1. amorphous InGaZnO₄, O atom (bonded to 2 Ga and 2 Zn; to 2 Ga and 1 Zn without the defect; 3.40 Å from the defect) at interstitial H (charge +1; as a hydroxyl; nearest metals Zn at 2.5 Å, In at 2.6 Å, Ga at 3.0 Å, In at 3.0 Å and In at 3.2 Å): LAK on r2SCAN geometries (remark: such values missed their lab check; a learned potential made the glass; includes a lasting rearrangement of the glass; the sign means little, as η is near 1) quadrupole coupling C_Q of ¹⁷O -2.32 MHz